First-principles data

Q: What does MS-PBEl give for the (110) facet of hafnium silicide Hf3Si in I-4, No. 82 (7.6 Å thick film)?
A: The work function Φ is 3.32 eV.